Computed values

According to MEAM (force field), MnFe2Co4Ni5 [Pmmm, No. 47] (at 8 GPa) has a cell volume per atom of 10.8 Å³/atom.
At the PET-MAD-S 1.6 (machine-learned potential) level, cubic Laves phase ZrW2 (+2.25% (001) biaxial strain) shows a strain energy Es of 16.30 meV per atom and a mean in-plane stress (negative in compression) of 6.261 GPa.
At the PET-OMat-S (machine-learned potential) level, ThGa12 [Fm-3m, No. 225] (remark: without LO-TO splitting) shows a highest phonon wavenumber at q = 0 (without LO–TO splitting) of 297 cm^-1.
At the GGA-PBE level, Pt2SSe [P-6m2, No. 187] (constrained to the Ni2SSe lattice) shows an average DOS within approximately ±0.2 eV of the Fermi level of 0.431 states/eV per atom.
At the PET-MAD-S 1.6+D3(BJ) (machine-learned potential) level, SnCO4 [Cc, No. 9] (+2% (001) biaxial strain) shows a strain energy Es of 3.330 meV per atom and a mean in-plane stress (negative in compression) of 2.196 GPa.
According to AM05, SnSi4Ge5 [I-4, No. 82] has a calculated electronic band gap of 0.54 eV.
At the AM05 level, a two-dimensional structure of Sb6STe8 (isotropic in-plane strain of +1.6%) shows a strain energy Es of 3.872 meV per atom and an average in-plane stress (tensile positive) of 1.178 N/m.
According to r²SCAN, W3MoO12 [Pmm2, No. 25] (+1.5% strain applied along the [010] axis) has a cell volume per atom of 14.0 Å³/atom.